Formula, Space group, System, Theory, Result, observed
beta-lead(II) oxide, Pbcm, -, "HSE06, with r²SCAN's spin-orbit correction", calculated energy gap of the cell's light-absorbing material 2.84 eV, "band gap = 2.7 eV (orthorhombic, indirect)"
Mg3Mn2Al3, P4/mmm, -, r2SCAN, theoretical density 3.22 g/cc; decomposition energy ΔEd (compound minus competing phases) 59 meV/atom; cohesive energy (E_coh) 2.92 eV per atom; N(EF) 0.38 per eV per atom, -
AcVGe3, P6_3/mmc, (0001) surface plane, PBEsol, workfunction 3.54 eV, -
LaF, P-3m1, no spin, r2SCAN, theoretical density 5.19 g/cc; cohesive energy (E_coh) 5.08 eV per atom; N(EF) 0.394 per eV per atom, -